Calculated properties

| Formula | Space group | Theory | Result |
|---|---|---|---|
| AgPd2Te6 (silver palladium telluride) | C2/m | r²SCAN+rVV10 | nearest neighbours (Pd–Te) 2.66 Å; nearest neighbours (Ag–Te) 2.84 Å |
| C10H8CdN6Se2 | P21/c | r²SCAN+rVV10 | nearest neighbours (C–H) 1.08 Å; nearest neighbours (C–N) 1.17 Å; nearest neighbours (C–Se) 1.79 Å; nearest neighbours (Cd–N) 2.30 Å |
| half-Heusler MgNiSb | - | r2SCAN meta-GGA | absorption of a small sphere in water (400 to 700 nm) 14 μm²/μm³; absorption of a small sphere in water (700 to 1350 nm) 15 μm²/μm³ |
| intermetallic LaAgIn | P-6m2 | r2SCAN meta-GGA | plasma frequency 3.67 eV; rms Fermi velocity 5.00 ×10⁵ m/s; resistivity times mean free path 19.7 ×10⁻¹⁶ Ω m²; lowest plasma frequency 3.00 eV; highest plasma frequency 4.73 eV; resistivity times mean free path along best axis 11.2 ×10⁻¹⁶ Ω m² |